First-principles data

initially bare Si0.5Ge0.5(100), with buckled dimers (p(2×2)), after adsorbing 8.2 Br per nm², removal of one surface atom as SiBr4(g), 1.23 nm² cell | r2SCAN+rVV10 (remark: not checked against measurements; a rebuilt layer, which a real surface needn't reach; an upper bound; one random arrangement of the alloy) | energy of removal at the most favourable site found, using surface ligands where any are needed: 2.74 eV
GaN(10-10) with one OH on each top Ga and one H on each top N, after adsorption of 6.1 HCl per nm², removal of one surface atom as NH3(g), 0.99 nm² cell | HSE06//r2SCAN+rVV10 (remark: not checked against measurements; a rebuilt layer, which a real surface needn't reach; an upper bound) | energy of removal at the most favourable site found, using surface ligands where any are needed: 1.06 eV